Calculated properties

According to r2SCAN meta-GGA, FeRuIr4 (space group Pmmm) has a states at Fermi level with spin-orbit coupling of 0.90 per eV per atom and a cohesive energy with spin-orbit coupling of 6.09 eV/atom.
According to r2SCAN meta-GGA, PdPt12In3 (space group P4/mmm) has a states at Fermi level with spin-orbit coupling of 0.81 per eV per atom.
At the r2SCAN meta-GGA level, Ba3Ir2Ga (space group P21/c) shows a states at Fermi level with spin-orbit coupling of 0.51 per eV per atom.
According to r2SCAN meta-GGA, Hf3Ta2Ga3 (space group P63/mcm) has a states at Fermi level with spin-orbit coupling of 0.35 per eV per atom.
At the r2SCAN meta-GGA level, NbGaSb (space group P4/nmm) shows a states at Fermi level with spin-orbit coupling of 0.44 per eV per atom.
According to r2SCAN meta-GGA, CoNb3Te6 (space group P6322) has a states at Fermi level with spin-orbit coupling of 0.45 per eV per atom.
At the r2SCAN meta-GGA level, Ca4GaSn3 (space group Pmm2) shows a states at Fermi level with spin-orbit coupling of 0.24 per eV per atom.
According to r2SCAN meta-GGA, Ta3Nb4Rh (space group P4/mmm) has a states at Fermi level with spin-orbit coupling of 0.96 per eV per atom and a cohesive energy with spin-orbit coupling of 6.78 eV/atom.
According to r2SCAN+rVV10, VMoTeSe3 (space group P3m1) has a states at Fermi level with spin-orbit coupling of 0.12 per eV per atom.
According to r2SCAN meta-GGA, La2Pt4AsP3 (space group P-4m2) has a states at Fermi level with spin-orbit coupling of 0.27 per eV per atom.
At the r2SCAN meta-GGA level, Ti3Ru2Au (space group P4/mmm) shows a states at Fermi level with spin-orbit coupling of 0.67 per eV per atom.
At the r2SCAN meta-GGA level, Cu5Au5Zn2 (space group C2/m) shows a states at Fermi level with spin-orbit coupling of 0.28 per eV per atom.
According to r2SCAN meta-GGA, CuMnSn2Se5 (space group Cmc21) has a states at Fermi level with spin-orbit coupling of 0.43 per eV per atom.
At the r2SCAN+rVV10 level, K2HgSnPo4 (space group I-42m) shows a states at Fermi level with spin-orbit coupling of 0.03 per eV per atom.
According to r2SCAN meta-GGA, RhPt4 (space group R-3m) has a states at Fermi level with spin-orbit coupling of 1.28 per eV per atom and a cohesive energy with spin-orbit coupling of 5.17 eV/atom.
According to r2SCAN meta-GGA, Pt8Cu2Al (space group C2/m) has a states at Fermi level with spin-orbit coupling of 0.72 per eV per atom and a cohesive energy with spin-orbit coupling of 5.08 eV/atom.